Formula, Case, Theory, Remark, "Energy cost of removal at the easiest site found, with any ligands abstracted from the surface [eV]"
"HCl-covered Si(100), 5.1 molecules/nm² adsorbed on the clean p(2×2) buckled-dimer reconstruction", "removal of one surface atom as SiHCl(g), 1.18 nm² cell", rev-vdW-DF2//r²SCAN+rVV10, "not checked against measurements; a rebuilt layer, which a real surface needn't reach; an upper bound", 3.70